| compound | symmetry | functional | calculated smallest direct gap [eV] |
|---|---|---|---|
| Na2SnF6 | P-31m | DFT-PBEsol | 5.287 |